Formula & Symmetry & Functional & Co–P nearest-neighbor distance [Å] & Fe–P nearest-neighbor distance [Å] & Sc–P nearest-neighbor distance [Å] \\
\hline
ScFeCoP2 & I-4m2 & r2SCAN & 2.18 & 2.18 & 2.84 \\